DFT results

Ti3NbIn [#63]
functional: r2SCAN+SOC
orbital moments (spins along a, Nb): -0.001 μB
orbital moments (spins along c, Nb): -0.003 μB

Ti4NbRh3 [#123]
functional: r2SCAN
states at the Fermi level: 0.96 per eV per atom

Y2MnSn2 [#12]
functional: r2SCAN
theoretical band gap with spin-orbit coupling: 0.00 eV

β-LuAlB4
functional: r2SCAN
mean Bader basin volume (Lu): 12.3 Å³
mean Bader basin volume (Al): 4.5 Å³
mean Bader basin volume (B): 10.4 Å³

TlMn3S6 [#164]
functional: r2SCAN+rVV10
states at the Fermi level per eV per atom of its element (Tl 6s): 0.050
states at the Fermi level per eV per atom of its element (Tl 6p): 0.40
states at the Fermi level per eV per atom of its element (Mn 3d): 0.32
states at the Fermi level per eV per atom of its element (S 3p): 0.21

CsAlS3 [#9]
functional: r2SCAN+rVV10 shifted to the HSE06 gap
refractive index at long wavelengths: 1.95
electronic permittivity: 3.81
refractive index at 589 nm: 2.00
birefringence at long wavelengths: 0.178
birefringence at 589 nm: 0.201
Abbe number: 26

MgCuSn [#186]
functional: r2SCAN
mean Bader basin volume (Mg): 6.7 Å³
mean Bader basin volume (Cu): 20.4 Å³
mean Bader basin volume (Sn): 31.2 Å³

Ta4Ni5Sn5 [#82]
functional: r2SCAN
electron density of states mass: 1.6 m_e
effective density of conduction states at 300 K: 4.9e+19 per cm³
distance to the next conduction band: 0.10 eV
hole mass: 1.7 m_e
hole density of states mass: 4.2 m_e
effective density of valence states at 300 K: 2.1e+20 per cm³